First-principles data

r²SCAN gives rutile tantalum dioxide an unscreened Drude plasma frequency ħω_p of 4.97 eV, a minimum unscreened plasma energy over polarizations of 2.98 eV, a lowest plasmon excitation energy of 3.44 eV, an extent of the optically clear region above the plasmon energy of 0.94 eV, a quasi-static Q_LSPR (−ε1/ε2) at 633 nm of 1.1 and a percentage of solar radiation absorbed by an opaque slab of 53 %.